- LiScSe2 (No. 166): AM05 (remark: without LO-TO splitting) highest phonon wavenumber at q = 0 (without LO–TO splitting) 313 cm-1
- Nb3Te2 (No. 139), -1% biaxial strain in the (001) plane: r2SCAN+D3(BJ) unit-cell parameter a 3.457 Å, unit-cell parameter c 18.39 Å, theoretical density 8.067 g/cc, avg. NN distance r_NN 2.867 Å, shortest bond length from Te to its first coordination sphere 2.865 Å, maximum distance from Te to its first-shell neighbors 3.007 Å
- Hf4Pt4ZnHg3 (No. 2): MACE-MPA-0 (machine-learned potential) (remark: doubtful: it relaxed to a cell whose proportions differ from the given one's by over 8%) speed of sound (shear waves, polycrystal) 1.419 km s⁻¹, θ_D^el 179.1 K
- KLiCdTe2 (No. 119): LDA theoretical minimum direct band gap 1.199 eV